r2SCAN+rVV10 run on Cu_3 cluster supported on a MoS2 monolayer, lowest flat-lying form finished: minimum Cu-Cu interatomic distance in the cluster = 2.30 angstrom, minimum distance to surface S atoms = 2.17 angstrom, Σq_Bader over the cluster atoms = 0.59 e, cluster net spin magnetic moment from Hirshfeld analysis = 0.3 μ_B, adhesion energy relative to the free cluster frozen in its supported geometry (positive = bound) = 2.61 eV
r2SCAN+rVV10 run on a 4-atom Cu cluster on monolayer 1T-SnS2, lowest flat-lying form (remark: the flat form isn't level) finished: minimum Cu-Cu interatomic distance in the cluster = 2.30 angstrom, minimum distance to surface S atoms = 2.16 angstrom, Σq_Bader over the cluster atoms = 1.04 e, cluster net spin magnetic moment from Hirshfeld analysis = 0.0 μ_B, adhesion energy relative to the free cluster frozen in its supported geometry (positive = bound) = 5.20 eV
r2SCAN+rVV10 run on Cu_6 cluster on Si(110):H with each top-layer Si atom bonded to one H, lowest heaped or upright form finished: minimum Cu-Cu interatomic distance in the cluster = 2.31 angstrom, minimum distance to surface H atoms = 1.57 angstrom, cluster net spin magnetic moment from Hirshfeld analysis = 0.0 μ_B, adhesion energy relative to the free cluster frozen in its supported geometry (positive = bound) = 3.49 eV